Mg3CdTe4 (P-43m), Rh on Cd's site, an ordered alloy; DD-RSH-CAM; minimum Rh–Te interatomic distance in charge state 0 2.73 Å; displacement of Rh from the lattice site in charge state 0 0.01 Å; minimum Rh–Te interatomic distance in charge state -1 2.74 Å; displacement of Rh from the lattice site in charge state -1 0.26 Å